First-principles data

Task: estimate the HSE06 result for gamma-Ge3N4 (Fd-3m).
Answer: computed direct band gap 3.500 eV

Task: estimate the HSE06 result for AgSnGaF6 (P312) (at a pressure of 5 GPa).
Answer: computed direct band gap 4.383 eV

Q: What does PBEsol0 give for CdHg6Se7 (R3m)?
A: The computed direct band gap is 0.344 eV.

Task: estimate the r²SCAN+D3(BJ) result for AgGaSeTe (I2_12_12_1) (lattice parameters set to AgAlSeTe values).
Answer: computed direct band gap 0.776 eV

Q: What does HSE06 give for Rb2PdS2 (Immm)?
A: The computed direct band gap is 2.811 eV.

Task: estimate the HISS+SOC result for KLaIn2Br6 (R3).
Answer: computed direct band gap 4.405 eV

Task: estimate the HSE06 result for LuSc3S4F4 (I4mm).
Answer: computed direct band gap 1.740 eV

Q: What does HSE06 give for ZrSiO4 (P6_3mc)?
A: The computed direct band gap is 6.402 eV.